First-principles data

With r²SCAN on r²SCAN+rVV10 geometries, we obtain for a free-standing (001) film of 5 cation layers cut from brookite (Pbca) TiO2 (indexed on a 9.2 × 5.4 × 5.1 Å cell, bare) (remark: not checked against measurements; these methods wrongly put other TiO2 phases below rutile) a ΔE vs. bulk rutile (P42/mnm) of 328.8 meV per cation and an excess energy of the underlying bulk polymorph over bulk rutile (P42/mnm) of -28.7 meV per cation.